formula  symmetry  case  theory  result
HfSnGe2O8  C2/m  -  r²SCAN  a-axis length 9.231 Å; length of lattice vector b 6.094 Å; lattice parameter c 4.616 Å; calculated density 7.298 g cm⁻³; average nearest-neighbor distance 1.925 Å; conventional unit cell angle β 90.97 °
Cu₃Mg₃S₄Te₂  P3m1, No. 156  at 2 GPa  HSE06  V/N 22 Å3/atom
ordered Hf₀.₅Zr₀.₅N  Pmma, No. 51  -  r²SCAN  formation energy per atom -1.9 eV/atom
Ga₆Ir₂CeLa  Amm2, No. 38  +2% biaxial strain in the (001) plane  r²SCAN  electronic DOS in a window of about ±0.2 eV centered on the Fermi energy 0.925 states/eV per atom; strain-induced change in total energy 4.300 meV atom⁻¹; mean in-plane stress σ_∥ (positive = tensile) 1.687 GPa